Calculated properties

trigonal TaNbC (11-20) (space group P3m1), 4.7 Å slab | MS-B86bl | density of states within about 0.2 eV of the Fermi energy 0.799 states/eV per atom
tetragonal LaTiSb₂ (1 0 1) (space group P4/nmm), 11.9 Å slab | HSEsol | density of states within about 0.2 eV of the Fermi energy 0.670 states/eV per atom
tetragonal Nb₂VSi₂ (1 0 0) (space group P4/mbm), 13.0 Å slab | r2SCAN+SOC | density of states within about 0.2 eV of the Fermi energy 0.627 states/eV per atom
hexagonal Pt₂Te (0001) (space group P6₃/mmc), 17.4 Å slab | WC | density of states within about 0.2 eV of the Fermi energy 0.399 states/eV per atom
tetragonal YZn₂Ga₂ (1 0 0) (space group P4/nmm), 6.1 Å slab | r2SCAN+SOC (remark: doubtful: the cells may differ in a second way, such as a distortion that only some of them made, so their differences needn't come from the stated change) | density of states within about 0.2 eV of the Fermi energy 0.302 states/eV per atom
triclinic Ag₄Al₅ (1 0 0) (space group P-1), 16.1 Å slab | GGA-PBEsol | density of states within about 0.2 eV of the Fermi energy 0.303 states/eV per atom
rhombohedral AuIn₂Sn₂Sb (11-20) (space group R-3m), 10.7 Å slab | HSE (remark: doubtful) | density of states within about 0.2 eV of the Fermi energy 0.444 states/eV per atom
Mg₂YAs₂, film, in (11-20) orientation,, thickness t ≈ 11 Å (ordered-cell indices), In substitution at the outermost Mg sites | r²SCAN | density of states within about 0.2 eV of the Fermi energy 0.313 states/eV per atom
Ni5Si (space group Cmmm), (010) surface, 5.1 Å film | LDA+SOC | density of states within about 0.2 eV of the Fermi energy 1.229 states/eV per atom | largest atomic spin magnetic moment 0.306 μ_B | largest orbital moment magnitude on any atom 0.022 μ_B
cubic ScZrNi₂ (1 1 0) (space group Fm-3m), 4.5 Å slab | GAM | density of states within about 0.2 eV of the Fermi energy 0.999 states/eV per atom
cubic Ca₂PtPd (space group Fm-3m) | HSE | density of states within about 0.2 eV of the Fermi energy 0.225 states/eV per atom | Fermi velocity averaged over the Fermi surface 6.710 10⁵ m/s
orthorhombic Ag₄Al₃ (1 0 0) (space group Immm), 4.6 Å slab | HSE (remark: doubtful) | density of states within about 0.2 eV of the Fermi energy 0.366 states/eV per atom
cubic YPo (space group Fm-3m) | r2SCAN+rVV10 | density of states within about 0.2 eV of the Fermi energy 0.630 states/eV per atom | Fermi velocity averaged over the Fermi surface 7.395 10⁵ m/s
cubic VCr₂Mn (1 1 0) (space group F-43m), 6.0 Å slab | GGA-PBEsol (remark: doubtful) | density of states within about 0.2 eV of the Fermi energy 1.111 states/eV per atom | spin polarization near the Fermi level -6.85 % | largest atomic spin magnetic moment 1.351 μ_B
CrB-type VB | DFT-LDA | density of states within about 0.2 eV of the Fermi energy 0.292 states/eV per atom | Fermi velocity averaged over the Fermi surface 4.134 10⁵ m/s
hexagonal YNb₂B₆ (10-10) (space group P6/mmm), 18.8 Å slab | GGA-PBEsol | density of states within about 0.2 eV of the Fermi energy 0.245 states/eV per atom